DFT results

Calculations on a neutral N vacancy defect (Vac_{N}) (next to 1 Al, 2 Ga and 1 In) in InGaAlN3 in Cm (36-atom cell, from the pure elements) with PET-OMat-S (machine-learned potential) yield a formation energy E_f of 2.3 eV.

Calculations on MgSiO3 in R32 with DFT (PBE) yield a Voigt–Reuss–Hill shear modulus of 121.1 GPa, a Young's modulus (Voigt–Reuss–Hill average) of 303.0 GPa, an elastic stiffness coefficient c11 of 358.0 GPa, an elastic stiffness coefficient c12 of 144.2 GPa, an elastic stiffness coefficient c13 of 95.68 GPa and an elastic stiffness coefficient c33 of 438.7 GPa. When MgSiO3 (orthorhombic perovskite, Pnma) is measured, the shear modulus is 184 GPa. When MgSiO3 (phase not stated) is measured, the Young's modulus is 90 GPa (ceramic).

With PBE0@PBE, we obtain for a (11-20)-oriented surface of Al2GaP2As in P3m1 (3.9 Å film) a calculated energy band gap of 3.5 eV.

Calculations on WNbO4 in Cmmm with DFT (PBEsol) yield a density of states N(E) averaged over approximately EF ± 0.2 eV of 0.475 states/eV per atom.

With DFT (PBE), we obtain for a (010)-oriented surface of HfMoSi in Pnma (5.2 Å film) (remark: doubtful: it includes the strain energy of another functional's geometry) a surface energy of 2.7 J/m^2.

Calculations on a two-dimensional crystal of CuSbPCl in P3m1 (1 layer) with PBE+D3(BJ) (remark: doubtful) yield an IP of 6.2 eV.

Calculations on a two-dimensional crystal of WReSe4 in Cm (1 layer) with optB88-vdW yield a ΔHf of -0.2 eV/atom.

Calculations on ordered K0.5Li0.5NbO3 in R3 with DFT (PBEsol) (remark: doubtful) yield a hole effective mass (harmonic mean over directions) of 2.402 mₑ.

Calculations on a neutral O interstitial in Al2NP in R-3m (28-atom cell, from the pure elements) with MACE-MPA-0 (machine-learned potential) yield a formation energy E_f of -2.6 eV.

With r2SCAN+D3(BJ), we obtain for the (0001) surface of alpha-Ga2O3 in R-3c (6.7 Å film) (remark: doubtful: it includes the strain energy of another functional's geometry) a surface energy of 1.6 J/m^2.

Calculations on zinc-blende BeS with PET-OMat-S (machine-learned potential) yield a mean atomic volume of 15 Å³/atom.

With AM05, we obtain for a (101)-oriented surface of Nb4CoSi in P4/mcc (7.7 Å film) a work function φ of 3.7 eV.

With DFT (r2SCAN), we obtain for a (11-20)-oriented surface of Ge3SSeTe in P3m1 (7.9 Å film) a surface energy of 0.2 J/m^2.

Calculations on a Sn dopant on a Ge site (Sn_{Ge}) (next to 4 Ge) in Ge2Si in I-4m2 (1 in 20) with DFT (PBEsol) yield a substitution energy of 0.3 eV.

Calculations on a neutral O vacancy defect (Vac_{O}) (next to 1 Mg and 3 Zn) in ordered Mg0.5Zn0.5O in P3m1 (36-atom cell, from the pure elements) with MS2 (remark: doubtful: it includes the strain energy of another functional's geometry) yield a formation energy E_f of 4.4 eV.

Calculations on a neutral In-on-Al antisite in ScIn2AlN4 in Cmmm (32-atom cell, from the pure elements) with DFT (PBEsol) yield a formation energy E_f of 2.4 eV.

Calculations on a (110)-oriented surface of thortveitite (Sc2Si2O7) in C2/m (5.1 Å film) with DFT (r2SCAN) yield an IP of 7.3 eV.

With LAK, we obtain for a Pb dopant on an In site (Pb_{In}) in ordered Al0.75In0.25N in Pm-3m (1 in 4) (remark: doubtful: it includes the strain energy of another functional's geometry) a substitution energy of 5.6 eV.

Calculations on a two-dimensional crystal of GaTe with SCAN yield an electron affinity (EA) of 4.0 eV.

With MACE-MPA-0 (machine-learned potential), we obtain for a sheet of PtSSe in P21/m (1 layer) (remark: doubtful: it includes the strain energy of another functional's geometry) a ΔHf of -0.3 eV/atom.

With MACE-MPA-0+D3(BJ) (machine-learned potential), we obtain for Sn3ZnO4 in Pmm2 a mean atomic volume of 18 Å³/atom.

With revPBE, we obtain for a (001)-oriented surface of ordered Sn0.25Si0.75 in Pmma (11.4 Å film, hydrogen-capped) a density of states N(E) averaged over approximately EF ± 0.2 eV of 0.038 states/eV per atom and a surface energy γ relative to the bulk crystal and gas-phase H2 of 0.556 J/m^2.

Calculations on a (110)-oriented surface of rock-salt InSe in Fm-3m (4.2 Å film) with DFT-LDA yield a density of states N(E) averaged over approximately EF ± 0.2 eV of 0.544 states/eV per atom.

With PBE+D3(BJ), we obtain for a neutral native Ge interstitial (Ge_{i}) in HfGeTe4 in Cmc2_1 (36-atom cell) a maximum host-atom displacement of 0.241 Å.